{"formula": "4H-silicon carbide", "sg": "P6₃mc", "case": "Gd_Si, 4H structure, k site of the Si sublattice, defect charge -1, 1e20 defects per cm³, BTE-RTA at 300 K, phonon-carrier scattering excluded", "xc": "HSE06 (partly with r2SCAN force constants) + T-matrix and Boltzmann transport", "remark": "the same calculation in r2SCAN missed its lab check on dopants that give free carriers; the defect's scattering is probably a little low; from a small supercell, whose images affect the defect strongly", "phonon frequency (below which 50% of the heat is carried) [THz]": 5.8, "phonon mean free path (below which 50% of the heat is carried) [nm]": 88}
{"formula": "cubic diamond (carbon)", "case": "S_C, neutral defects, 1 × 10²⁰ cm⁻³, 300 K, RTA", "xc": "r2SCAN + T-matrix and Boltzmann transport", "remark": "this method missed its lab check", "phonon frequency (below which 50% of the heat is carried) [THz]": 4.7, "phonon mean free path (below which 50% of the heat is carried) [nm]": 1500}
{"formula": "ZB gallium arsenide", "case": "O_As, RTA at 300 K, 1×10²⁰ cm⁻³ defects in the -1 charge state, O displaced from the lattice site on relaxation, without phonon–carrier scattering", "xc": "r2SCAN + T-matrix and Boltzmann transport", "remark": "this method missed its lab check on dopants that give free carriers; the defect's scattering is probably a little low; rough, as a distortion around the defect is nearly unstable", "phonon frequency (below which 50% of the heat is carried) [THz]": 2.1, "phonon mean free path (below which 50% of the heat is carried) [nm]": 40}